{"formula": "amorphous 1:1:2 indium-gallium-zinc oxide", "case": "Zn atom (bonded to 5 O; to 4 O without the defect; 3.55 Å from the defect) at an O vacancy holding one H (charge -1; as H on metal; the missing O was bonded to 1 In, 1 Ga and 2 Zn; nearest metals Zn at 2.0 Å, Ga at 2.0 Å, In at 2.1 Å, Zn at 2.3 Å and Zn at 3.4 Å)", "xc": "DFT-r2SCAN", "remark": "such values missed their lab check; a learned potential made the glass; it may ionize in a larger cell; metals trap two of the electrons, and in HSE06 such forms are almost never as stable as charge +1; the sign means little, as η is near 1", "⁶⁷Zn quadrupolar coupling constant C_Q [MHz]": 15.1, "asymmetry parameter of the nuclear quadrupole interaction": 0.96}
{"formula": "InGaZnO4", "sg": "P2/m, no. 10", "case": "vacancy–vacancy defect pair (Va_Zn–Va_O), Ga and Zn ordered in rows, charge +1, spin 1/2, on the O site with 2 Ga and 2 Zn at a mean 1.99 Å, about C1 symmetry, nucleus: O with 3 In at 2.21 to 2.22 Å, with the most spin", "xc": "r2SCAN on HSE06 geometries", "remark": "in a test radical the isotropic part was over 25% off the all-electron value", "¹⁷O isotropic hyperfine coupling constant [MHz]": -82.0, "A_dip(¹⁷O) (A∥ = A_iso + 2A_dip) [MHz]": -92.7}
{"formula": "substitutional nitrogen impurity (N_O) in an amorphous oxide of In and Zn in the atomic ratio 1:5", "case": "O site, d(O–Zn) = 1.96, 1.99, 2.01, 2.09 Å in the pristine structure", "xc": "HISS", "remark": "a learned potential made the glass; not checked against measurements, and a related check on crystals missed; one site in one model", "(+/−) CTL below the CBM [eV]": 0.90, "(+/−) CTL above the VBM [eV]": 2.13}
{"formula": "bare W(110)", "case": "reaction [C6H5N]H* + Ta(NMe2)5 → [C6H5N]Ta(NMe2)4* + HNMe2 (Ta(NMe2)5 = pentakis(dimethylamido)tantalum) at a full inhibitor layer of aniline (bound by aniline → C6H6N* + ½ H2; 2.0 per nm²), 1.48 nm² cell, gas at 10 Pa", "xc": "transition-state theory on rev-vdW-DF2//r2SCAN+rVV10", "remark": "not checked against measurements; an unconfirmed saddle; with estimated vibrations", "E_a(from adsorbed state, 250 °C) in the Arrhenius rate law [eV]": 0.65, "log10 of the surface reaction rate constant relative to the adsorbed state, k in s⁻¹, T = 250 °C": 3.3, "log10 of the reverse rate constant in s⁻¹ at 250 °C": 10.0, "log10 of the reaction probability at 250 °C": -8.2}
{"formula": "near-interfacial H_i defect in an a-HfO2/a-SiO2 stack", "case": "5.5 Å deep in the amorphous HfO2 measured from interface #2, number of bonds: 1 to O for charge +2 e, 3 to Hf for charge -1 e", "xc": "DFT-HSE06", "remark": "one site in one model; a metastable level; the glass itself may hold the carrier; the H stays a proton, with its electrons on the stack's own atoms; this method missed its lab check; includes rebonding", "optical (vertical) transition level ε_opt(0→+1) with respect to the valence band maximum of amorphous HfO2 [eV]": 4.20, "structural relaxation energy after vertical charging, q = 0 to q = +1 [eV]": 1.06, "offset ΔQ of the potential energy minima in the configuration coordinate diagram, +1/0 [amu^½ Å]": 7.3}
{"formula": "transition state of the gas-phase reaction Mo(N(CH3)2)4 + SiH3OH → Mo(N(CH3)2)3(OSiH3) + HN(CH3)2", "case": "singlet path; second reactant: a molecular model of a lone silanol, in its smallest model; surface modeled: silica", "xc": "ωB97X-D3(BJ)", "d(H–N) of the forming bond [Å]": 1.40, "H–N Mayer bond order (forming bond)": 0.27}
{"formula": "bare TiN(100) surface", "case": "reaction SiH2I2 → SiH2I* + I* at a full inhibitor layer of aniline (bound by aniline → C6H6N* + ½ H2; 4.5 per nm²), cell footprint 1.78 nm², gas pressure set to 10 Pa", "xc": "transition-state theory on rev-vdW-DF2//r2SCAN+rVV10", "remark": "not checked against measurements; from a constrained structure, not a true saddle; the product can fall back, so it assumes a further step that takes 1 s; the top may be a constrained point on the way into the layer; with estimated vibrations", "log10(net TOF / s⁻¹) at 250 °C, without competing reactions": -18.4, "log10(net TOF / s⁻¹) at 400 °C, without competing reactions": -17.2, "log10(net TOF / s⁻¹) at 550 °C, without competing reactions": -16.4}
{"formula": "gas-phase dissociation SiH2(iPr)⁺ → SiH2 + iPr⁺", "xc": "ωB97M-V//ωB97X-D3(BJ)", "remark": "not checked against measurements", "ΔE of dissociation at 0 K [eV]": 2.74}